{"compound": "orthorhombic NiSnS", "space_group": "Pca2_1, No. 29", "method": "r2SCAN", "real permittivity ε′ at 633 nm": 12, "imaginary relative permittivity (2nk) at 633 nm": 29}
{"compound": "Y2Ir3PtSi4", "space_group": "P-4m2", "method": "r2SCAN", "real permittivity ε′ at 633 nm": -4.0, "imaginary relative permittivity (2nk) at 633 nm": 17}
{"compound": "CuAl2-type FeSn2", "method": "r2SCAN", "real permittivity ε′ at 633 nm": 12, "imaginary relative permittivity (2nk) at 633 nm": 44}
{"compound": "orthorhombic Rh3Te2", "space_group": "Ibam, No. 72", "method": "r2SCAN", "real permittivity ε′ at 633 nm": 2.6, "imaginary relative permittivity (2nk) at 633 nm": 23}
{"compound": "orthorhombic TiSb2", "space_group": "Pnma, No. 62", "method": "r2SCAN", "real permittivity ε′ at 633 nm": 15, "imaginary relative permittivity (2nk) at 633 nm": 31}
{"compound": "orthorhombic LaPdSn4", "space_group": "Cmcm, No. 63", "method": "r2SCAN", "real permittivity ε′ at 633 nm": -7.7, "imaginary relative permittivity (2nk) at 633 nm": 28}
{"compound": "monoclinic Sr2Pt2Sn3", "space_group": "C2/m, No. 12", "method": "r2SCAN", "real permittivity ε′ at 633 nm": -3.8, "imaginary relative permittivity (2nk) at 633 nm": 16}
{"compound": "trigonal EuMn2O3", "space_group": "P-3m1, No. 164", "method": "r2SCAN+U", "real permittivity ε′ at 633 nm": 3.7, "imaginary relative permittivity (2nk) at 633 nm": 1.3}
{"compound": "tetragonal HfTaFe2", "space_group": "P4/mmm, No. 123", "method": "r2SCAN", "real permittivity ε′ at 633 nm": 6.9, "imaginary relative permittivity (2nk) at 633 nm": 25}
{"compound": "Zr4Pt2O", "space_group": "Fd-3m", "method": "r2SCAN", "real permittivity ε′ at 633 nm": 5.0, "imaginary relative permittivity (2nk) at 633 nm": 19}
{"compound": "tetragonal ScMnFeSi2", "space_group": "I-4m2, No. 119", "method": "r2SCAN", "real permittivity ε′ at 633 nm": -0.22, "imaginary relative permittivity (2nk) at 633 nm": 18}
{"compound": "tetragonal ScPt5Al2", "space_group": "I4/mmm, No. 139", "method": "r2SCAN", "real permittivity ε′ at 633 nm": 8.7, "imaginary relative permittivity (2nk) at 633 nm": 20}
{"compound": "tetragonal Zr2Pd9Cu", "space_group": "P4/mmm, No. 123", "method": "r2SCAN", "real permittivity ε′ at 633 nm": 18, "imaginary relative permittivity (2nk) at 633 nm": 35}
{"compound": "hexagonal Ba3Cu2Zn4", "space_group": "P-6m2, No. 187", "method": "r2SCAN", "real permittivity ε′ at 633 nm": -11, "imaginary relative permittivity (2nk) at 633 nm": 10}
{"compound": "orthorhombic Hf2IrPd", "space_group": "Cmcm, No. 63", "method": "r2SCAN", "real permittivity ε′ at 633 nm": 0.77, "imaginary relative permittivity (2nk) at 633 nm": 19}
{"compound": "tetragonal Sc5Rh4Cu", "space_group": "P4/mmm, No. 123", "method": "r2SCAN", "real permittivity ε′ at 633 nm": -6.1, "imaginary relative permittivity (2nk) at 633 nm": 8.5}
{"compound": "tetragonal Ca2Rh4AuSb3", "space_group": "P-4m2, No. 115", "method": "r2SCAN", "real permittivity ε′ at 633 nm": -3.1, "imaginary relative permittivity (2nk) at 633 nm": 13}
{"compound": "tetragonal CaAgGa2Al", "space_group": "I-4m2, No. 119", "method": "r2SCAN", "real permittivity ε′ at 633 nm": 4.5, "imaginary relative permittivity (2nk) at 633 nm": 20}
{"compound": "Ta4NbIr5", "space_group": "P4/mmm", "method": "r2SCAN", "real permittivity ε′ at 633 nm": 14, "imaginary relative permittivity (2nk) at 633 nm": 15}
{"compound": "tetragonal Zr2CuAs3", "space_group": "P-4m2, No. 115", "method": "r2SCAN", "real permittivity ε′ at 633 nm": 1.4, "imaginary relative permittivity (2nk) at 633 nm": 18}
{"compound": "cubic MnAuZn2", "space_group": "Fm-3m, No. 225", "method": "r2SCAN", "real permittivity ε′ at 633 nm": -8.4, "imaginary relative permittivity (2nk) at 633 nm": 9.1}
{"compound": "monoclinic Ca3In2Ge4", "space_group": "C2/m, No. 12", "method": "r2SCAN", "real permittivity ε′ at 633 nm": 9.2, "imaginary relative permittivity (2nk) at 633 nm": 26}
{"compound": "tetragonal CaIrCuGe2", "space_group": "I-4m2, No. 119", "method": "r2SCAN", "real permittivity ε′ at 633 nm": -5.6, "imaginary relative permittivity (2nk) at 633 nm": 7.0}
{"compound": "monoclinic YAgAl", "space_group": "C2/m, No. 12", "method": "r2SCAN", "real permittivity ε′ at 633 nm": -5.2, "imaginary relative permittivity (2nk) at 633 nm": 13}
{"compound": "hexagonal SrMgAg", "space_group": "P-62m, No. 189", "method": "r2SCAN", "real permittivity ε′ at 633 nm": -11, "imaginary relative permittivity (2nk) at 633 nm": 7.7}
{"compound": "tetragonal BaRh2In2", "space_group": "P4/nmm, No. 129", "method": "r2SCAN", "real permittivity ε′ at 633 nm": -5.4, "imaginary relative permittivity (2nk) at 633 nm": 18}
{"compound": "rhombohedral MgPd2In4", "space_group": "R-3m, No. 166", "method": "r2SCAN", "real permittivity ε′ at 633 nm": -15, "imaginary relative permittivity (2nk) at 633 nm": 9.1}
{"compound": "tetragonal YNi2Si2", "space_group": "I4/mmm, No. 139", "method": "r2SCAN", "real permittivity ε′ at 633 nm": -1.3, "imaginary relative permittivity (2nk) at 633 nm": 9.5}
{"compound": "tetragonal ScTiCu4ZnAl", "space_group": "P4/mmm, No. 123", "method": "r2SCAN", "real permittivity ε′ at 633 nm": -1.1, "imaginary relative permittivity (2nk) at 633 nm": 12}
{"compound": "cubic NiPdGaAl", "space_group": "F-43m, No. 216", "method": "r2SCAN", "real permittivity ε′ at 633 nm": -0.98, "imaginary relative permittivity (2nk) at 633 nm": 5.7}
{"compound": "orthorhombic LuPt2Si", "space_group": "Pnma, No. 62", "method": "r2SCAN", "real permittivity ε′ at 633 nm": 7.6, "imaginary relative permittivity (2nk) at 633 nm": 20}
{"compound": "orthorhombic V3Mn2Al3", "space_group": "Immm, No. 71", "method": "r2SCAN", "real permittivity ε′ at 633 nm": 6.6, "imaginary relative permittivity (2nk) at 633 nm": 22}